Computed values

transformation of SiF2(NH2)(N(SiH3)2) into SiF3(NH2) and SiH3(NHSiH3) by reaction with HF under aqueous conditions, un-ionized molecules at 1 M in pure water, without explicit solvation
functional: PBE0-D3(BJ)/SMD//B3LYP-D4
remark: checked against only a few measurements; the continuum hydrates HF too weakly
reaction free energy at 25 °C: -62.6 kJ mol⁻¹

MFM capacitor at 0 V (ferroelectric: Pca21 Hf0.5Zr0.5O2 (111), both electrodes: Ir (111)), idealized single-domain stack with sharp interfaces, ordered alloy film of 6 cation planes, its in-plane lattice imposed on cubic close-packed Ir, polarization taken as the change from cubic fluorite
functional: PBEsol with a finer k-mesh on r2SCAN+rVV10 geometries
remark: the same calculation in HSE06 missed its lab check
n-type Schottky barrier with polarisation pointing away from the interface: 1.84 eV
electron injection barrier at the electrode to which the polarization points: 1.97 eV
depth of the valence-band maximum below the electrode Fermi level (P away from the interface): 2.16 eV
hole barrier Φ_h at the interface with positive bound polarization charge: 2.03 eV

4H-SiC (P63mc), Au-on-Si substitution (Au_Si), at the h site of Si, total magnetic moment 2 μ_B for q = +1 and 3 μ_B for q = 0
functional: HSE06
remark: such barriers missed their lab check, and real ones can be far lower
Marcus hole-capture barrier, q = 0: 0.07 eV

cubic Mo (Im-3m), uniaxial strain ⊥ (110), zero transverse strain
functional: RPBE
true stress at 1.2% tensile strain: 4.53 GPa
true stress at 3% tensile strain: 10.7 GPa
true stress at 6% tensile strain: 19.5 GPa
true stress at 9% tensile strain: 26.4 GPa
true stress at 12% tensile strain: 31.4 GPa
true stress at 15% tensile strain: 34.9 GPa

gaseous Si(OH)2(OMe), name: dihydroxo(methoxo)silicon
functional: ωB97M-V//ωB97X-D3(BJ)
remark: not checked against measurements
IP_vert: 7.87 eV
ionization energy (adiabatic): 6.35 eV
electron affinity at the fixed neutral geometry: 0.67 eV
EA_ad: 1.48 eV
negative-ion vertical detachment energy: 2.27 eV

hydrogenated amorphous silicon carbonitride (a-SiCN:H, 39 at.% H, Si36N22C28H54 cell), reaction Si-CH3 + NH3 → Si-NH2 + CH4 of one molecule with one Si-CH3 bond, a single 1.85 Å bond, picked for its low product energy, between the attacked Si (bound to 2 N, 2 C) and the leaving C (bound to 3 H, 1 Si, angles to the bond 108°, 110°, 114°)
functional: r2SCAN on r2SCAN+rVV10 geometries
remark: the same calculation in r2SCAN+rVV10 missed its lab check on reaction energies; the glass is a bond-switching model
ΔE_r (free gas + empty glass → reacted glass + free gaseous byproduct, < 0 if favorable): -1.06 eV

OH-terminated α-quartz SiO2(0001) (9.7 geminal silanols/nm²), etch step (*O)2Si(OH)2 + HBr(g) → (*O)2SiBr(OH) + H2O(g) (HBr replacing OH), cell area 1.44 nm²
functional: transition-state theory on rev-vdW-DF2//r2SCAN+rVV10
remark: r2SCAN+rVV10 missed its lab check on barriers
log10 of the rate per vacant site in s⁻¹ for barrier crossing from the gas phase, 1 Torr and 25 °C: -13.7
log10 of the rate per vacant site in s⁻¹ for barrier crossing from the gas phase, 1 Torr and 250 °C: -6.9
log10 of the rate per vacant site in s⁻¹ for barrier crossing from the gas phase, 1 Torr and 600 °C: -3.2
common logarithm of the elementary-step rate constant in s⁻¹ at 25 °C, referenced to the adsorbed state: -7.0
common logarithm of the elementary-step rate constant in s⁻¹ at 250 °C, referenced to the adsorbed state: 0.9

melt-quenched amorphous InGaZnO4 (quench rate 270 K/ps), In atom (with a share of the trapped electrons; neighbours O at 2.11, 2.19, 2.23 and 2.33 Å; nearest metal Ga at 2.85 Å; 2.25 Å from the defect) at an O vacancy (charge 0; the missing O was bonded to 2 In, 1 Ga and 1 Zn; nearest metals Ga at 1.5 Å, Zn at 2.2 Å, In at 2.3 Å, In at 2.8 Å and Ga at 3.3 Å)
functional: HSE06 on r2SCAN geometries
remark: such values missed their lab check, which had only other elements; a learned potential made the glass
¹¹⁵In quadrupole coupling C_Q (eQV_zz/h): -192 MHz
η_Q: 0.41

amorphous HfO2 with 6.7×10¹⁴ OH/cm², reaction O-H* + Mo(C6H6)2 → O-Mo(C6H6)(C6H6·H)*, 1.19 nm² surface unit cell, gas-phase pressure of 10 Pa
functional: transition-state theory on HSE06-D3(BJ)//r2SCAN+rVV10
remark: r2SCAN+rVV10 missed its lab check on sticking probabilities; a lower path may exist; one patch of a glass that a learned potential made; with estimated vibrations
log10 of the forward rate constant from the adsorbed state (s⁻¹) at 250 °C: -5.8

gas-phase reaction SeHI → SeH + I
functional: a collision-limit estimate on PBE0-D3(BJ)
remark: not checked against measurements; spin-orbit coupling is treated only roughly
upper-bound log10 k(p→∞) at 200 °C, with k in s⁻¹: -4.1
upper-bound log10 k(p→∞) at 300 °C, with k in s⁻¹: -0.7
upper-bound log10 k(p→∞) at 400 °C, with k in s⁻¹: 1.6

the transition state of the gas-phase reaction SiCl(CH3)3 + Si(OCH3)(OSiH3)3 → Si(CH3)3(OSi(OSiH3)3) + CH3Cl, singlet path, step 2 of 2; second reactant: a molecular model of a methoxy group; surface modeled: silica
functional: ωB97X-D3(BJ)
interatomic distance R(Si-Cl) for the bond cleaved during the reaction: 3.94 angstrom
Mayer bond index of the Si-Cl bond that the reaction cleaves: 0.00
interatomic distance R(C-O) for the bond cleaved during the reaction: 2.09 angstrom
Mayer bond index of the C-O bond that the reaction cleaves: 0.25
Si–O distance (bond formed in the reaction): 1.70 angstrom
Mayer bond order of the Si–O bond formed in the reaction: 0.86

gas-phase reaction ZrMe4 + H2O → ZrMe3(OH) + CH4
functional: PBE0-D3(BJ)
size of the imaginary frequency along the reaction coordinate at the transition state: 928 cm-1
O-H distance of the breaking bond at the TS: 1.142 angstrom
Zr-C distance of the breaking bond at the TS: 2.426 angstrom
length of the incipient C-H bond at the first-order saddle point: 1.497 angstrom
length of the incipient Zr-O bond at the first-order saddle point: 2.207 angstrom

Al(C2H5)2Cl* on Al/Co-terminated CoAl(110)
functional: rev-vdW-DF2
remark: this method missed its lab check
adsorption energy, with more negative values meaning stronger binding: -1.76 eV
ΔE_form (ref. Al(s), CH4(g), HCl(g), H2(g)): -0.03 eV

aqueous [Bi(OH)4]⁻, seesaw, singlet
functional: ωB97M-V/SMD//B3LYP-D4 with no outer waters
WBI_min(Bi–OH): 0.44
maximum bismuth–hydroxide bond order (Wiberg): 0.61

gas-phase ligand exchange Rh(Me-amd)(CO)2 + AlH3 → RhH(CO)2 + AlH2(Me-amd), Me-amd: N,N'-dimethylacetamidinate
functional: ωB97M-V//ωB97X-D3(BJ)
remark: not checked against measurements
298 K reaction enthalpy: -69.7 kJ mol⁻¹
ΔG of reaction at 100 °C and 1 bar: -84.6 kJ mol⁻¹
ΔG of reaction at 200 °C and 1 bar: -89.1 kJ mol⁻¹
ΔG of reaction at 300 °C and 1 bar: -93.8 kJ mol⁻¹
ΔG of reaction at 400 °C and 1 bar: -98.4 kJ mol⁻¹

a parallel bilayer of WSe2 in AbA AbA stacking, at +1% biaxial strain, sites lettered from the bottom, anions in capitals
functional: r2SCAN+rVV10
remark: not checked against measurements
energy relative to AbA BcB stacking: 71.62 meV per unit cell
d_int (distance between the layers' facing atomic planes): 3.885 angstrom

hexagonal tungsten carbide (WC) (P-6m2), WC structure, under uniaxial tensile stress along [2-1-10]
functional: r2SCAN
remark: this method missed its lab check
ideal tensile strength (first maximum of the true stress): 68.8 GPa
ratio of theoretical strength to Young's modulus (σ_th/E): 0.107

amorphous In-Zn-O with In:Zn = 1:3, Zn atom (with a share of the trapped electrons; neighbours O at 1.95, 1.97 and 2.10 Å; nearest metal Zn at 2.37 Å; 2.16 Å from the defect) at interstitial H (charge -1; as a hydroxyl; nearest metals Zn at 2.0 Å, Zn at 2.2 Å, Zn at 2.6 Å, In at 2.6 Å and Zn at 2.7 Å)
functional: r2SCAN ΔSCF
remark: not checked against measurements; a learned potential made the glass; it may ionize in a larger cell; metals trap two of the electrons, and in HSE06 such forms are almost never as stable as charge +1; without the cell's charged background, about 0.2 eV higher per unit of positive charge
Zn 2p core-level binding energy shift relative to the Zn average in the defect-free film: -0.61 eV

amorphous In-Ga-Zn-O (In:Ga:Zn = 1:1:2), In atom (bonded to 4 O; 3.42 Å from the defect) at interstitial H (charge +1; as a hydroxyl; nearest metals Ga at 2.4 Å, Zn at 2.5 Å, Zn at 2.6 Å, Zn at 2.8 Å and Ga at 2.9 Å)
functional: r2SCAN
remark: such values missed their lab check, which had only other elements; a learned potential made the glass
¹¹⁵In quadrupole coupling C_Q (eQV_zz/h): 134 MHz
η_Q: 0.63

alpha-Al2O3, Ga-on-Al substitution adjacent to a F-on-O substitution (Ga_Al–F_O), charge state -1
functional: r2SCAN
remark: such values missed their lab check
initial-state ΔE_B(O 1s) w.r.t. perfect crystal (one atom at r = 3.2 Å from defect center, higher-valued of 2 site types at this r): -0.31 eV
defect-induced change in the 1s binding energy of one oxygen atom 3.3 Å from the center of the defect (initial-state model, relative to the perfect crystal): -0.91 eV
defect-induced change in the 1s binding energy of one oxygen atom 3.4 Å from the center of the defect (initial-state model, relative to the perfect crystal): -0.29 eV
defect-induced change in the 1s binding energy of one oxygen atom 5.1 Å from the center of the defect (initial-state model, relative to the perfect crystal): -0.70 eV

H at an interstitial site in amorphous In-Ga-Zn oxide (In:Ga:Zn = 2:1:3 at. ratio), 162-atom cell, configuration 6
functional: HSE06
remark: a learned potential made the glass; not checked against measurements; the RPA puts such levels lower in energy; the trap may ionise in a larger cell
+1/-1 transition level depth below the conduction band edge, from the global-minimum site of each charge state: -0.98 eV

bare Ir(111) slab, surface Ir atom (bonded to 9 Ir, and to C of the adsorbate; 0.1 Å above the adsorbate-free surface's top heavy atom; one of 2 alike) beside the adsorbed product of the step Ru(EtCp)2 → C14H17Ru* + H* (Ru(EtCp)2 dissociates at a C-H bond of an ethyl's CH3), coverage = 0.98/nm2
functional: r2SCAN ΔSCF on r2SCAN+rVV10 geometries
remark: its lab check passed, but had no case like this; the product may have lower forms
Fermi-referenced Ir 4f7/2 XPS binding energy calibrated to a single measured peak: 60.46 eV
ΔBE(Ir 4f7/2) vs. the substrate peak: -0.35 eV
Ir 4f7/2 initial-state shift vs. the substrate line: -0.45 eV
final-state (screening) contribution to the Ir 4f7/2 binding energy shift from the substrate line: 0.10 eV

cyclo[C(CH2CH3)CH2CH2CHCHCH] adsorbed on Ru(10-11)
functional: rev-vdW-DF2
shortest C–Ru bond length between adsorbate and surface: 2.16 angstrom
shortest H–Ru bond length between adsorbate and surface: 1.78 angstrom
longest C-C bond length in the adsorbate: 1.53 angstrom
C–H bond distance in the adsorbate: 1.28 angstrom

amorphous In-Ga-Zn-O (In:Ga:Zn = 2:2:1), Ga atom (bonded to 4 O; 2.77 Å from the defect) at interstitial H (charge -1; as a hydroxyl; nearest metals In at 2.5 Å, In at 2.7 Å, Ga at 2.8 Å, In at 2.8 Å and In at 2.9 Å)
functional: r2SCAN
remark: such values missed their lab check; a learned potential made the glass; metals trap two of the electrons, and in HSE06 such forms are almost never as stable as charge +1
quadrupole interaction constant C_Q of the ⁷¹Ga nucleus: -17.9 MHz
η_Q: 0.33